Computed values

Task: estimate the HSE result for Ni on Ga's site in β-Ga2O3 (C2/m) (charge -1, spin 1, on the Ga site with 6 O at a mean 2.00 Å, about Cs symmetry, nucleus: Ga with 4 O at 1.80 to 1.88 Å, 3.35 Å from the atom with the most spin, mean of 2 alike).
Answer: quadrupole coupling eQVzz/h of ⁶⁹Ga 19.2 MHz, field-gradient asymmetry η 0.38, net spin on the atom (in its Voronoi cell) 0.003 electrons, net s spin on the atom (in its PAW sphere) 0.001 electrons, net p spin on the atom (in its PAW sphere) 0.001 electrons and net d spin on the atom (in its PAW sphere) 0.001 electrons

Task: estimate the DD-PBE0 on HSE06 geometries result for phosphorus on the nitrogen site in GaN (charge +1, spin 1/2, about C1 symmetry, nucleus: Ga with 4 N at 1.92 to 1.97 Å, 4.98 Å from the atom with the most spin).
Answer: quadrupole coupling eQVzz/h of ⁶⁹Ga 11.0 MHz and net spin on the atom (in its Voronoi cell) 0.004 electrons

Task: estimate the PBEsol on HSE06 geometries result for nitrogen on the oxygen site in ZnGaInO4 (P2/m, monoclinic) (Ga and Zn ordered in rows, charge +1, spin 1, on the O site with 2 Ga and 2 Zn at a mean 1.99 Å, about Cs symmetry, nucleus: Ga with 4 O at 1.87 to 2.19 Å and 1 N at 1.95 Å, 1.95 Å from the atom with the most spin) (remark: this charge is never the stable one).
Answer: quadrupole coupling eQVzz/h of ⁶⁹Ga 11.8 MHz and net spin on the atom (in its Voronoi cell) -0.005 electrons